crystal	space group	theory	result
monoclinic Cs$_{3}$Ba$_{2}$PuO$_{6}$	C2/m, No. 12	r2SCAN+U	Cs 5p electron count per atom (filled states) 5.9; cesium 5p band centre (filled states only, valence band top at zero) -8.69 eV; Ba 5p electron count per atom (filled states) 5.9; barium 5p band centre (filled states only, valence band top at zero) -11.46 eV; Pu 6d electron count per atom (filled states) 1.7; plutonium 6d band centre (filled states only, valence band top at zero) -2.57 eV
triclinic LiPb$_{2}$NiO$_{6}$	P1, No. 1	r2SCAN+U	saturation magnetisation μ_0M_s 0.10 T
orthorhombic Cs$_{2}$Cd$_{3}$SiAs$_{4}$	C222, No. 21	DFT-HSE06	theoretical lowest direct bandgap 1.05 eV; theoretical band-gap energy (incl. SOC) 0.99 eV
trigonal CsLaMgI$_{6}$	P312, No. 149	r2SCAN+rVV10 shifted to the HSE06 gap	ordinary refractive index at 589 nm 1.95; RI at 589 nm (along c) 1.90